bare W(110), reaction aniline → C6H6N* + H* (by C-H scission), 1.13 nm² cell by RPBE//r2SCAN+rVV10 (remark: not checked against measurements) -> reaction energy before product desorption, relative to the separated reactants -1.38 eV
Cu2O(100) with 5.6 bridging OH per nm² (a model of copper's native oxide), reaction [C4H9S]* + HfCl4 → Cl* + [C4H9S]HfCl3 at a full inhibitor layer of butanethiol (bound by BuSH + OH* → C4H9S* + H2O; 5.6 per nm²), less one molecule per cell,, 1.43 nm² cell by rev-vdW-DF2//r2SCAN+rVV10 (remark: not checked against measurements) -> E(separated products) − E(separated reactants) 1.27 eV
CC(O)O* → CO2* + C* on Ru(10-15) by optB88-vdW//rev-vdW-DF2 (remark: not checked against measurements) -> reaction energy relative to isolated adsorbed species, without coadsorbate interactions 0.14 eV
a-Al2O3 slab with 7.2 surface OH per nm², reaction [C2H5O]* + MoOCl4 → Cl* + [C2H5O]MoOCl3 at a full inhibitor layer of ethanol (bound by EtOH + OH* → C2H5O* + H2O; 5.4 per nm²), less one molecule per cell,, 1.11 nm² surface unit cell by HSE06-D3(BJ)//r2SCAN+rVV10 (remark: not checked against measurements; one patch of a glass that a learned potential made; the slab has a lower form) -> E(separated products) − E(separated reactants) 0.36 eV
bare m-HfO2(001) surface, etch step (*Cl)3(*O)(*OH)HfCl → the surface without it + HfCl4(g) (HfCl4 leaving; once the site has reacted with 4 HCl), surface unit cell of 1.06 nm² by rev-vdW-DF2//r2SCAN+rVV10 (remark: not checked against measurements; the surface is metastable, as it has a lower form) -> overall reaction energy to the desorbed products 1.15 eV, energy of the desorbed gaseous product relative to its adsorbed state 2.24 eV
elementary step RhF6* + AlI3* → RhF5* + AlFI3* on Al/Rh-terminated RhAl(110) by optB88-vdW//rev-vdW-DF2 (remark: this method puts whole depositions too far uphill; an adsorbate has partly split) -> reaction energy relative to isolated adsorbed species, without coadsorbate interactions -4.52 eV
clean Mo(110), reaction Br* + H* → HBr (ligand's removal by adsorbed hydrogen; following HBr → Br* + H*), surface cell area 1.12 nm² by RPBE//r2SCAN+rVV10 (remark: not checked against measurements) -> reaction energy ΔE_r to the isolated products 2.42 eV
OH-covered bixbyite Y2O3(111), bridging OH site density 3.1 per nm², reaction OH* + EtSH → SEt* + H2O (surface group's replacement), surface cell area 1.94 nm² by RPBE//r2SCAN+rVV10 (remark: not checked against measurements; the product isn't quite the equation's) -> E(separated products) − E(separated reactants) 0.07 eV, energy of the adsorbed products relative to the separated reactants, before desorption 0.05 eV, energy needed to release the adsorbed product into the gas phase 0.02 eV
the reaction SiH* → H* + Si* on Rh(111) by r2SCAN+rVV10//rev-vdW-DF2 (remark: not checked against measurements; the slab's lower magnetic state isn't used) -> reaction energy relative to isolated adsorbed species, without coadsorbate interactions -0.17 eV
SiCl2F* → SiCl2* + F* on Ni/Si-terminated NiSi(111) by RPBE//rev-vdW-DF2 (remark: not checked against measurements) -> reaction energy relative to isolated adsorbed species, without coadsorbate interactions -0.41 eV
elementary step AlH(CH3)2Br* + TiBr3* → Ti(CH3)Br3* + AlH(CH3)Br* on the Al-terminated (110) surface of γ-TiAl by RPBE//rev-vdW-DF2 (remark: this method puts whole depositions too far uphill; a bond is so stretched that an adsorbate may be little more than its pieces; may include the slab's own magnetism) -> reaction energy relative to isolated adsorbed species, without coadsorbate interactions -0.34 eV
PFO(ads) → PO(ads) + F(ads) on the Ir(111) surface by r2SCAN+rVV10//rev-vdW-DF2 (remark: not checked against measurements) -> reaction energy relative to isolated adsorbed species, without coadsorbate interactions 0.67 eV
CH2OH* → HCHO* + H* on Co/Si-terminated CoSi(100) by rev-vdW-DF2 (remark: not checked against measurements) -> reaction energy relative to isolated adsorbed species, without coadsorbate interactions -0.30 eV
a-Si3N4 surface bearing 4.3 NH2 groups and 4.3 NH groups per nm², reaction N-H* + Ru(dmpd)2 → N-Ru(dmpd)* + Hdmpd (Ru(dmpd)2 = bis(2,4-dimethylpentadienyl)ruthenium), 1.16 nm² surface unit cell by ωB97M-V//r2SCAN+rVV10 (remark: not checked against measurements; its edge-sharing tetrahedra may be unusually reactive; one patch of a glass that a learned potential made; the slab has a lower form) -> reaction energy before product desorption, relative to the separated reactants -0.02 eV, E(separated products) − E(separated reactants) 1.28 eV, ΔE_r for non-interacting reactants going to non-interacting products, with the surface annealed 1.14 eV, energy cost of desorbing the volatile by-product 1.29 eV
a-TiO2 slab with 4.1 surface OH per nm², reaction [C5H7O2]* + HfCl4 → Cl* + [C5H7O2]HfCl3* at a full inhibitor layer of acetylacetone (enol) (bound by Hacac + OH* → C5H7O2* + H2O; 2.0 per nm²), less one molecule per cell,, 1.46 nm² surface unit cell by ωB97M-V//r2SCAN+rVV10 (remark: not checked against measurements; one patch of a glass that a learned potential made) -> reaction energy before product desorption, relative to the separated reactants -1.40 eV
non-crystalline InGaZnO4, reaction Zn-O + H2O → Zn-OH + H-O of one molecule with one Zn-O bond, lowest value found among bonds of this type by r2SCAN+rVV10 (remark: this method missed its lab check on reaction energies; a learned potential made the glass; the search is unsure in glasses with a metal; includes a lasting rearrangement of the glass) -> energy of reaction from the separated gas molecule and glass, negative when energetically favored -0.66 eV